DFT results

Compound; Space group; Method; Result
Mg2Cu intermetallic; Fddd; r²SCAN; "r2SCAN λ⟨ω²⟩ with spin-orbit correction where applied 98 meV²; logarithmic average phonon frequency ω_log 18.3 meV"
Ba3TiO5; P4/ncc; r²SCAN; E_f -3.18 eV atom⁻¹